MACE-MPA-0 (machine-learned potential) gives MgCuO2 (Cmme) an average volume per atom of 9.8 Å³/atom.
PBEsol gives PtSn2HfSe8 (C2/m) an average volume per atom of 25.1 Å³/atom.